* spinel titanium disulfide: HSE06 calculated energy band gap 0.2 eV; vs experimental value: TiS2 (CdI2 type, P-3m1): band gap 0.3 eV (single crystal)